Calculated properties

Formula, System, Theory, Remark, Result
"hydroxylated α-cristobalite SiO2(101) (single silanols, 4.9 OH/nm²)", "band of the O-H stretch of OH bonded to Mo (one mode per cell) at the reacting site after the step O-MoCl3(OH)* + H2O → O-MoCl2(OH)2* + HCl (earlier: MoCl5 binds at O-H and loses Cl as HCl, then H2O replaces the grafted group's Cl with OH, releasing HCl), slab model with a cell area of 1.6 nm²", r2SCAN+rVV10, not checked against measurements; the product may have lower forms, infrared intensity per cell for polarization perpendicular to the surface 1.0 km/mol
hydroxyl-terminated monoclinic HfO2(-111) with 2.3 terminal and 2.3 bridged OH per nm², "band of the Hf-O stretch of OH bonded to two Hf (mixed with the antisymmetric Hf-O stretch of O bonded to four Hf; antisymmetric Hf-O stretch of O bonded to C and two Hf; one mode per cell) at the reacting site after the step O-H* + Hf(OMe)4 → O-Hf(OMe)3* + MeOH, slab model with a cell area of 1.3 nm²", rev-vdW-DF2, "not checked against measurements; the product may have lower forms; less sure, as it couples to atoms that were held", infrared intensity per cell for polarization perpendicular to the surface 13 km/mol
Si0.5Ge0.5(100)-(2×1) with the single dangling bond of every dimer atom passivated by H, "band of the antisymmetric Hf-N stretch of N bonded to two C and Hf (mixed with the rock of CH3 bonded to C; one mode per cell) at the reacting site after the step Si-H* + Hf(NEtMe)4 → Si-Hf(NEtMe)3* + HNEtMe, slab model with a cell area of 1.2 nm²", DFT (PBEsol), "not checked against measurements; one random arrangement of the alloy; the product may have lower forms; rough, from few k-points", in-plane IR intensity per cell (x + y) 2.2 km/mol
bare silicon (001) surface with a 2×1 reconstruction, "band of the Si-H stretch of SiH bonded to Ge and two Si (one mode per cell) at the reacting site after the step SiHCl3(g) → SiCl3* + H* (at the two atoms of one dimer (bare Si and bare Ge)), slab model with a cell area of 2.4 nm²", rev-vdW-DF2, not checked against measurements; the product may have lower forms, infrared intensity per cell for polarization perpendicular to the surface 7.9 km/mol
pristine Ru(0001), "band of the bend of CH bonded to two C and Ru (the 3rd highest in wavenumber of 7 such; 2 modes per cell) at the reacting site after the step RuCp2 → Ru(C5H5)* + C5H5*, slab model with a cell area of 1.0 nm²", rev-vdW-DF2, not checked against measurements; the product may have lower forms, infrared intensity per cell for polarization perpendicular to the surface 0.0 km/mol
β-phase Si3N4 (0001) surface with areal densities of 6.0 NH2/nm² and 6.0 NH/nm², "band of the Si-N stretch of NH2 bonded to Si (mixed with the motion of the slab's own bonds; rock of NH2 bonded to Si; 5 modes per cell) at the reacting site after the step N-H* + HfI4 → N-HfI3* + HI, slab model with a cell area of 1.5 nm²", DFT (PBEsol), "not checked against measurements; the product may have lower forms; rough, from few k-points", in-plane IR intensity per cell (x + y) 430 km/mol
(0001)-oriented α-Al2O3 with a hydroxylated surface (15.3 bridging OH sites/nm²), "band of the C-H stretch of CH bonded to two C and Ru (the lower in wavenumber of 2 such; 3 modes per cell) at the reacting site after the step Ru(chd)(CO)3 → Ru(chd)(CO)2* + CO (chd = 1,3-cyclohexadiene), slab model with a cell area of 1.4 nm²", DFT (PBEsol), not checked against measurements; the product may have lower forms, infrared intensity per cell for polarization perpendicular to the surface 6.4 km/mol
a-InGaZnO4 surface at a coverage of 6.9 OH/nm², "band of the scissor of SiH2 bonded to N and O (mixed with the C-C stretch of CH3 bonded to C; one mode per cell) at the reacting site before the step O-SiH2(NEt2)* + H2O → O-SiH2(OH)* + HNEt2 (earlier: SiH2(NEt2)2 binds at O-H and loses NEt2 as HNEt2), slab model with a cell area of 1.2 nm²", r2SCAN+rVV10, "not checked against measurements; one small patch, and a learned potential made the glass", infrared intensity per cell for polarization perpendicular to the surface 13 km/mol